compound	functional	remark	result
gas-phase reaction Ti(SMe)4 → Ti(SMe)3 + SMe	ωB97M-V//PBE0-D3(BJ) in PySCF	not checked against measurements; unsure, as CCSD(T) disagrees	bond strength as the dissociation enthalpy at T = 298 K 260.2 kJ/mol
gas-phase reaction In(NH2)(NMe2)2 → In(NH2)(NMe2) + NMe2	PBE0-D3(BJ)	not checked against measurements	bond strength as the dissociation enthalpy at T = 298 K 213.6 kJ/mol; reaction entropy at 298 K and 1 bar 172 J/(mol K)
the gas-phase reaction InMe2(OMe) → InMe(OMe) + Me	r2SCAN-D4//PBE0-D3(BJ)	not checked against measurements	bond strength as the dissociation enthalpy at T = 298 K 231.2 kJ/mol
gas-phase reaction AlH2(SMe) → AlH2 + SMe	ωB97M(2)//PBE0-D3(BJ)	not checked against measurements	bond strength as the dissociation enthalpy at T = 298 K 382.3 kJ/mol
gas-phase reaction ZrF4(OMe2) → ZrF4 + Me2O	r2SCAN-D4//PBE0-D3(BJ)	not checked against measurements	bond strength as the dissociation enthalpy at T = 298 K 79.4 kJ/mol
gas-phase reaction TeMe(iPr) → TeMe + iPr	ωB97M-V//PBE0-D3(BJ)	spin-orbit coupling is treated only roughly	bond strength as the dissociation enthalpy at T = 298 K 197.7 kJ/mol; ΔrG (298 K, 1 bar) 146 kJ/mol; ΔrG (500 K, 1 bar) 111 kJ/mol; ΔrG (700 K, 1 bar) 76 kJ/mol
gas-phase reaction Al(vinyl)Cl2 → AlCl2 + vinyl	r2SCAN-D4//PBE0-D3(BJ)	not checked against measurements	bond strength as the dissociation enthalpy at T = 298 K 353.8 kJ/mol
the gas-phase reaction Bi(NMe2)2 → Bi(NMe2) + NMe2	ωB97M-V//PBE0-D3(BJ)	not checked against measurements; a ground state's spin is unsure	bond strength as the dissociation enthalpy at T = 298 K 132.2 kJ/mol; ΔrG (298 K, 1 bar) 77 kJ/mol; ΔrG (500 K, 1 bar) 39 kJ/mol; ΔrG (700 K, 1 bar) 1 kJ/mol
gas-phase reaction TaH2 → TaH + H	ωB97M(2)//PBE0-D3(BJ)	not checked against measurements; spin-orbit coupling is treated only roughly; a ground state's spin is unsure	bond strength as the dissociation enthalpy at T = 298 K 302.3 kJ/mol
the gas-phase reaction PH2(NEt2) → PH2 + NEt2	CCSD(T)//PBE0-D3(BJ)	not checked against measurements	bond strength as the dissociation enthalpy at T = 298 K 270.3 kJ/mol
gas-phase reaction BiCl2(OH) → BiCl2 + OH	CCSD(T)//PBE0-D3(BJ)	not checked against measurements	bond strength as the dissociation enthalpy at T = 298 K 303.4 kJ/mol
the gas-phase reaction GaMe2(NMe2) → GaMe2 + NMe2	ωB97M-V//PBE0-D3(BJ)	not checked against measurements	bond strength as the dissociation enthalpy at T = 298 K 333.3 kJ/mol; ΔrG (298 K, 1 bar) 276 kJ/mol; ΔrG (500 K, 1 bar) 238 kJ/mol; ΔrG (700 K, 1 bar) 200 kJ/mol
gas-phase reaction V(SiMe3)Cl3 → VCl3 + SiMe3	PBE0-D3(BJ)	not checked against measurements	bond strength as the dissociation enthalpy at T = 298 K 156.4 kJ/mol; reaction entropy at 298 K and 1 bar 171 J/(mol K)
gas-phase reaction AlCl2(OSiMe3) → AlCl2 + OSiMe3	ωB97M-V//PBE0-D3(BJ)	not checked against measurements	bond strength as the dissociation enthalpy at T = 298 K 556.3 kJ/mol; ΔrG (298 K, 1 bar) 504 kJ/mol; ΔrG (500 K, 1 bar) 465 kJ/mol; ΔrG (700 K, 1 bar) 427 kJ/mol
gas-phase reaction TeCl(NCO) → TeCl + NCO	PBE0-D3(BJ)	not checked against measurements; spin-orbit coupling is treated only roughly	bond strength as the dissociation enthalpy at T = 298 K 242.8 kJ/mol; reaction entropy at 298 K and 1 bar 131 J/(mol K)
gas-phase reaction Sr(NMe2)2 → Sr(NMe2) + NMe2	ωB97M(2)//PBE0-D3(BJ)	not checked against measurements	bond strength as the dissociation enthalpy at T = 298 K 240.4 kJ/mol